When an In atom (bonded to 6 O at 2.13 to 2.25 Å) in amorphous In-Ga-Zn-O (In:Ga:Zn = 2:1:3) (no defects, quench #3) is calculated with LAK on r2SCAN geometries (remark: such values missed their lab check, which had only other elements; a learned potential made the glass), the indium-115 quadrupolar coupling C_Q is 151 MHz.